At the r²SCAN level, LaPtTl (No. 189) shows a reflectance (450 nm) of 44 %, a reflectance (550 nm) of 50 %, a reflectance (633 nm) of 59 % and a reflectance (650 nm) of 61 %.
According to r²SCAN, CaCuSi (No. 109) has a reflectance (450 nm) of 50 %, a reflectance (550 nm) of 61 %, a reflectance (633 nm) of 60 % and a reflectance (650 nm) of 58 %.
According to r²SCAN, CaRh3ZnSi (No. 187) has a reflectance (450 nm) of 51 %, a reflectance (550 nm) of 64 %, a reflectance (633 nm) of 63 % and a reflectance (650 nm) of 63 %.
At the r²SCAN level, Ir2FeAl (No. 123) shows a reflectance (450 nm) of 51 %, a reflectance (550 nm) of 51 %, a reflectance (633 nm) of 49 % and a reflectance (650 nm) of 49 %.
According to r²SCAN, La3Pt2Zn2Ge4 (No. 71) has a reflectance (450 nm) of 49 %, a reflectance (550 nm) of 49 %, a reflectance (633 nm) of 45 % and a reflectance (650 nm) of 44 %.
At the r²SCAN level, Ca7SnGe2N2 (Cmmm) shows a reflectance (450 nm) of 38 %, a reflectance (550 nm) of 36 %, a reflectance (633 nm) of 40 % and a reflectance (650 nm) of 40 %.
At the r²SCAN level, Sr2Pd2Ga3 (No. 12) shows a reflectance (450 nm) of 49 %, a reflectance (550 nm) of 51 %, a reflectance (633 nm) of 54 % and a reflectance (650 nm) of 55 %.
According to r²SCAN, Ni4Rh5 (No. 139) has a reflectance (450 nm) of 70 %, a reflectance (550 nm) of 74 %, a reflectance (633 nm) of 76 % and a reflectance (650 nm) of 76 %.